DFT results

At the DFT (r2SCAN) level, L12 ZrPt3 (Pm-3m) (+1.5% biaxial strain in the (001) plane) shows a softest optical mode frequency at q = 0 (negative if unstable) of 100.3 cm-1. According to DFT (r2SCAN), tetragonal YC2 (I4/mmm) (+2% uniaxial strain along [110], other dimensions held) has a softest optical mode frequency at q = 0 (negative if unstable) of 292.7 cm-1. At the DFT (r2SCAN) level, In3BAs3Sb (Pm) shows a softest optical mode frequency at q = 0 (negative if unstable) of 21.20 cm-1. According to r2SCAN+D3(BJ)-ATM, CaIn2O4 (Cmcm) has a softest optical mode frequency at q = 0 (negative if unstable) of 55.01 cm-1, an average electronic part of the relative permittivity of 4.225 and a zero-frequency electronic refractive index (directional average) of 2.056. According to DFT (r2SCAN), LaTaAsO (P4/nmm) has a softest optical mode frequency at q = 0 (negative if unstable) of -53.95 cm-1. According to DFT (PBEsol), LaTaO4 (I4_1/amd) has a softest optical mode frequency at q = 0 (negative if unstable) of 78.09 cm-1. According to DFT (r2SCAN), VMo (Imma) has a softest optical mode frequency at q = 0 (negative if unstable) of 201.0 cm-1, a total EPC strength λ of 0.324 and an electronic mean free path at T = 300 K of 9.855 nm. According to hybrid DFT (HSE06), Mo2CrMn3 (R-3m) (-0.5% biaxial strain in the (0001) plane) has a softest optical mode frequency at q = 0 (negative if unstable) of 95.61 cm-1. According to PET-OMAD-S (machine-learned potential), InAl2Sn (Fm-3m) has a softest optical mode frequency at q = 0 (negative if unstable) of 91.39 cm-1. At the PET-OMat-S (machine-learned potential) level, Mn2Co3Al (Cmmm) shows a softest optical mode frequency at q = 0 (negative if unstable) of 131.4 cm-1. According to MACE-MPA-0 (machine-learned potential), Zn7S2Se2Te3 (C2/m) has a softest optical mode frequency at q = 0 (negative if unstable) of -98.32 cm-1. According to rVV10, BiSbTe2Cl2 (Pm) has a softest optical mode frequency at q = 0 (negative if unstable) of 49.13 cm-1. At the hybrid DFT (HSE06) level, Ca2MgN2 (C2/m) shows a softest optical mode frequency at q = 0 (negative if unstable) of 142.7 cm-1. According to DFT (PBEsol), Al2InGaPSb3 (Amm2) has a softest optical mode frequency at q = 0 (negative if unstable) of 26.45 cm-1. According to DFT (PBEsol), inverse perovskite Sc3InN (-1.2% uniaxial strain along [110]) has a softest optical mode frequency at q = 0 (negative if unstable) of 152.3 cm-1. At the DFT (r2SCAN) level, PdIn2 (I4/mcm) (-1.6% biaxial strain in the (100) plane) shows a softest optical mode frequency at q = 0 (negative if unstable) of 72.13 cm-1. According to PBE0, chalcopyrite CdGeP2 (I-42d) (+1% biaxial strain in the (001) plane, other dimensions held) has a softest optical mode frequency at q = 0 (negative if unstable) of 68.72 cm-1. At the DFT (PBEsol) level, Sc2TeS (P6_3/mmc) shows a softest optical mode frequency at q = 0 (negative if unstable) of 84.37 cm-1, an e-ph resistivity at 300 K (I ∥ ab) of 23.73 μΩ·cm, a c-axis ρe-ph at 300 K of 46.71 μΩ·cm, a total EPC strength λ of 0.123 and an electronic mean free path at T = 300 K of 16.88 nm. At the SevenNet-l3i5 (machine-learned potential) level, Rh3PtGa2 (P2/m) shows a softest optical mode frequency at q = 0 (negative if unstable) of 60.69 cm-1. According to PET-MAD-S 1.6 (machine-learned potential), Cu3Au-type Pt3Pb has a softest optical mode frequency at q = 0 (negative if unstable) of 76.02 cm-1. According to DFT (PBEsol), Co4NiPtGa6 (I4/mmm) (at 5 GPa) has a softest optical mode frequency at q = 0 (negative if unstable) of 64.58 cm-1. At the DFT (r2SCAN) level, YGaAl3N5 (Imm2) (+0.5% biaxial strain in the (100) plane) shows a softest optical mode frequency at q = 0 (negative if unstable) of 88.29 cm-1, an average electronic part of the relative permittivity of 5.178 and a zero-frequency electronic refractive index (directional average) of 2.276. At the DFT (PBEsol) level, Mg2C3 (C2/m) (-1.5% biaxial strain in the (100) plane) shows a softest optical mode frequency at q = 0 (negative if unstable) of 240.8 cm-1. According to PET-OMat-S (machine-learned potential), C15 NbCr2 (+2.4% uniaxial strain along [110], other dimensions held) has a softest optical mode frequency at q = 0 (negative if unstable) of 178.1 cm-1.